First-principles data

SiHCl₃ on rutile TiO₂(110) with a fluorinated surface of 5.2 terminal and 5.2 bridging F per nm², adsorbed without dissociation, 0.87/nm² by r2SCAN+rVV10 (remark: not checked against measurements; depends on the slab's thickness; the surface is metastable, as it has a lower form; at best metastable, as a reacted form is lower in r2SCAN+rVV10) → adsorption energy (negative if bound) -0.37 eV
zinc blende polymorph of Zn₀.₆₇Mg₀.₃₃O with an anion-site Se fraction of 8.33%, 0 GPa, Zn₃₂Mg₁₆O₄₄Se₄ quasirandom supercell, single configuration by r²SCAN (remark: not checked against measurements) → lattice constant a 4.640 Å
Sr-substituted polar orthorhombic HfO₂ with Sr on 6.25% of cation sites and 3.12% of the O sites vacant to compensate it, (001) layer under equibiaxial strain of 0%, one Hf₃₀Sr₂O₆₂ special quasi-random cell, domain-wall-free polarization reversal through the tetragonal phase by LDA (remark: the same calculation in r2SCAN+rVV10 missed its lab check; the tetragonal structure is distorted; real films switch at far lower fields) → intrinsic coercive field from the path's steepest slope (forward) 13.0 MV/cm, intrinsic coercive field from the path's steepest slope (backward) 6.7 MV/cm
interstitial C atom in the vicinity of the a-Al₂O₃/a-InGaZn₄O₇ interface, 5.7 Å into the amorphous InGaZn4O7 from interface 2, bonded to 3 O at charge +4, bonded to 1 In + 2 O at charge +2 by HISS (remark: one site in one model; one charge is only metastable; includes a wider rearrangement of the stack; not converged with the cell's size; an unsure charge correction; its depth differs with its charge; the same calculation in HSE06 missed its lab check) → transition level above valence band of amorphous InGaZn4O7 (+4/+3) 4.94 eV
HfZrO4 (Pc), La on Hf's site next to Mg on Hf's site, polar orthorhombic phase, Hf and Zr in alternate (001) planes, charge 0, spin 1/2, about C1 symmetry, nucleus: Zr with 7 O at 2.04 to 2.30 Å, 2.1 Å from the atom with the most spin by HSE06 (remark: a lower, rearranged state exists; the isotropic part lacks core polarization) → axial ⁹¹Zr hyperfine coupling b (A∥ = a + 2b) 0.59 MHz
bare GaN(10-10), surface Ga atom (bonded to 3 N, and to Cl of the adsorbate; 0.1 Å below the adsorbate-free surface's top heavy atom) beside intact adsorbed SiMe3Cl, coverage 1.01 per nm² by PBEsol ΔSCF on r2SCAN+rVV10 geometries (remark: its lab check passed, but had no case like this; its calibration, in a metal, may not carry over; at best metastable, as a reacted form is lower) → core-level Ga 2p3/2 binding energy (from the vacuum level of the adsorbate-free surface, calibrated to one measured line) 1122.01 eV
amorphous oxide with a metal composition of In:Ga:Zn = 1:3:6, O atom (bonded to 1 In, 1 Ga and 2 Zn at 1.83 to 2.36 Å), sample 7, generated by quenching, no defect introduced by HSE06 on r2SCAN geometries (remark: such values missed their lab check; a learned potential made the glass) → quadrupole coupling C_Q of ¹⁷O -3.64 MHz
extra Ir atom in OSG (SiCOH) with a methyl group on every Si, -1 charge state, Fermi level at the middle of the gap, averaged over supercells using the most stable site in each by r²SCAN (remark: not checked against measurements; the glass is a bond-switching model) → solution energy (against bulk Ir) 4.58 eV, solution energy (against a free Ir atom) -2.52 eV
bare monoclinic HfO2(001), N atom (in C2H6N; bonded to 2 C, and to Hf of the surface) of reacted SiH(NMe2)3 (split into C4H13N2Si (on Hf and O) and C2H6N (on Hf)), coverage 0.95 per nm² by r2SCAN ΔSCF on r2SCAN+rVV10 geometries (remark: its lab check passed, but had no case like this; the surface is metastable, as it has a lower form; other products may be lower) → core-level N 1s binding energy (from the vacuum level of the adsorbate-free surface, calibrated to one measured line) 402.99 eV
La/Cl co-substituted polar orthorhombic Hf₀.₅Zr₀.₅O₂, La at 6.25% of the cation sublattice and Cl at 3.12% of the anion sublattice, 0 GPa, Hf₁₅Zr₁₅La₂O₆₂Cl₂ quasirandom supercell, single configuration by LDA (remark: not checked against measurements) → mean optical permittivity 5.38
bixbyite In₂O₃ (Ia3̄), technetium-on-indium substitution (Tc_In), charge +3, spin 1/2, on the In site with 6 O at a mean 2.19 Å, about C2 symmetry, nucleus: Tc with 6 O at 1.78 to 2.18 Å, part of the defect and with the most spin by PBEsol on HSE06 geometries (remark: transition-metal guests' couplings missed their lab check; the orbital term is left out, and may be large) → isotropic ⁹⁹Tc hyperfine coupling a -219 MHz, axial ⁹⁹Tc hyperfine coupling b (A∥ = a + 2b) -123 MHz
amorphous indium-gallium oxide (1:5 In:Ga), O atom (of a hydroxyl; neighbours Ga at 1.87 Å (which has 5 O), In at 2.19 Å (6 O); H at 1.040 Å; 1.04 Å from the defect) at interstitial H (charge +1; as a hydroxyl; nearest metals Ga at 2.3 Å, Ga at 2.5 Å, In at 2.5 Å, Ga at 2.6 Å and Ga at 3.0 Å), broadened by 1 eV, energy scale aligned to the experimental peak of ZnO by r2SCAN with a full core hole (remark: such values missed their lab check; a learned potential made the glass) → onset of the O K-edge absorption (where the cross-section reaches 0.25 Mb) 533.21 eV, centroid of the O K-edge absorption (over 528 to 548 eV) 539.80 eV, peak energy of the O K-edge absorption (1st of 4 peaks) 534.8 eV, peak energy of the O K-edge absorption (2nd of 4 peaks) 538.7 eV, peak energy of the O K-edge absorption (3rd of 4 peaks) 540.5 eV, peak energy of the O K-edge absorption (4th of 4 peaks) 545.5 eV